When MgCdS2 [P1] is calculated with DFT-r2SCAN, the ⟨q_Bader⟩(Mg) is 1.68 e, the ⟨q_Bader⟩(Cd) is 0.94 e and the ⟨q_Bader⟩(S) is -1.31 e.
We ran DFT-r2SCAN on ZrRh4Pt7 [P-1] and found that its ⟨q_Bader⟩(Zr) is 1.90 e, its ⟨q_Bader⟩(Rh) is 0.11 e and its ⟨q_Bader⟩(Pt) is -0.34 e.
We ran DFT-r2SCAN on Ba2CaGa [P4/mmm] and found that its ⟨q_Bader⟩(Ba) is 0.92 e, its ⟨q_Bader⟩(Ca) is -0.31 e and its ⟨q_Bader⟩(Ga) is -1.53 e.
We ran r2SCAN+rVV10 on K3Li3MgBr8 [R-3m] and found that its ⟨q_Bader⟩(K) is 0.83 e, its ⟨q_Bader⟩(Li) is 0.92 e, its ⟨q_Bader⟩(Mg) is 1.72 e and its ⟨q_Bader⟩(Br) is -0.87 e.
We ran DFT-r2SCAN on Ti₃CuGa₃ [C2/m] and found that its ⟨q_Bader⟩(Ti) is 1.10 e, its ⟨q_Bader⟩(Cu) is -0.80 e and its ⟨q_Bader⟩(Ga) is -0.83 e.
When AlGePo [R3̄m] is calculated with r2SCAN+rVV10, the ⟨q_Bader⟩(Al) is 1.77 e, the ⟨q_Bader⟩(Ge) is -0.54 e and the ⟨q_Bader⟩(Po) is -1.23 e.
We ran DFT-r2SCAN on WNi₄ [I4/m] and found that its ⟨q_Bader⟩(W) is 0.84 e and its ⟨q_Bader⟩(Ni) is -0.21 e.
We ran DFT-r2SCAN on CaSiO3 [C2/m] and found that its ⟨q_Bader⟩(Ca) is 1.64 e, its ⟨q_Bader⟩(Si) is 3.31 e and its ⟨q_Bader⟩(O) is -1.65 e.
When LiCa₂Zn₂P₃ [P6₃/mmc] is calculated with DFT-r2SCAN, the ⟨q_Bader⟩(Li) is 0.84 e, the ⟨q_Bader⟩(Ca) is 1.43 e, the ⟨q_Bader⟩(Zn) is 0.64 e and the ⟨q_Bader⟩(P) is -1.66 e.
When Rb₂HgZnF₆ [Fm3̄m] is calculated with DFT-r2SCAN, the ⟨q_Bader⟩(Rb) is 0.91 e, the ⟨q_Bader⟩(Hg) is 1.31 e, the ⟨q_Bader⟩(Zn) is 1.52 e and the ⟨q_Bader⟩(F) is -0.78 e.
When IrZn3 [P63/mmc] is calculated with DFT-r2SCAN, the ⟨q_Bader⟩(Ir) is -1.05 e and the ⟨q_Bader⟩(Zn) is 0.35 e.
When MgZnF₄ [Pnc2] is calculated with DFT-r2SCAN, the ⟨q_Bader⟩(Mg) is 1.80 e, the ⟨q_Bader⟩(Zn) is 1.53 e and the ⟨q_Bader⟩(F) is -0.83 e.
When CuAsSe2 [Cm] is calculated with r2SCAN+rVV10, the ⟨q_Bader⟩(Cu) is 0.41 e, the ⟨q_Bader⟩(As) is 0.47 e and the ⟨q_Bader⟩(Se) is -0.44 e.
We ran DFT-r2SCAN on Cu₂TiSe₃ [C2/m] and found that its ⟨q_Bader⟩(Cu) is 0.35 e, its ⟨q_Bader⟩(Ti) is 1.66 e and its ⟨q_Bader⟩(Se) is -0.78 e.
When Hf₃Se₄ [C2/m] is calculated with DFT-r2SCAN, the ⟨q_Bader⟩(Hf) is 1.64 e and the ⟨q_Bader⟩(Se) is -1.23 e.
We ran DFT-r2SCAN on CeCuAsH [P-3m1] and found that its ⟨q_Bader⟩(Ce) is 1.66 e, its ⟨q_Bader⟩(Cu) is -0.01 e, its ⟨q_Bader⟩(As) is -1.13 e and its ⟨q_Bader⟩(H) is -0.52 e.